Computed values

Formula; Symmetry; System; Functional; Remark; Result
RhNiTi4; P4/mmm; -; HSE06; doubtful: the average over energy may be far from the value at the Fermi level itself, and can even change the other way; density of electronic states g(E) within roughly 0.2 eV on either side of the Fermi level 0.434 states/eV per atom
Co3CrSc2; R-3m; -; PBEsol+SOC; -; density of electronic states g(E) within roughly 0.2 eV on either side of the Fermi level 0.829 states/eV per atom
MnMgSi; P4/nmm; uniaxial strain ∥ [001]: +2.4%, transverse dimensions constant; LDA; -; "density of electronic states g(E) within roughly 0.2 eV on either side of the Fermi level 0.492 states/eV per atom; spin polarization P close to the Fermi level -18.41 %; maximum site-projected spin moment 2.142 μB"
PdV5; P4/mmm; +1.6% (001) biaxial strain; OFR2; -; density of electronic states g(E) within roughly 0.2 eV on either side of the Fermi level 1.103 states/eV per atom
Sn2NiSrGe; I4mm; -; r2SCAN+rVV10; -; density of electronic states g(E) within roughly 0.2 eV on either side of the Fermi level 0.287 states/eV per atom
Sn2NbS2Se4; P3m1; +1.2% (0001) biaxial strain; MS2; -; density of electronic states g(E) within roughly 0.2 eV on either side of the Fermi level 0.598 states/eV per atom
RuPdAs; F-43m; on the lattice of RuPdP; AM05; -; "density of electronic states g(E) within roughly 0.2 eV on either side of the Fermi level 0.362 states/eV per atom; Fermi velocity averaged over the Fermi surface 7.640 10⁵ m/s"
PtPu; R-3m; -; HLE17; not the ground state; "density of electronic states g(E) within roughly 0.2 eV on either side of the Fermi level 1.320 states/eV per atom; Fermi velocity averaged over the Fermi surface 2.945 10⁵ m/s; spin polarization P close to the Fermi level 73.33 %; maximum site-projected spin moment 6.598 μB"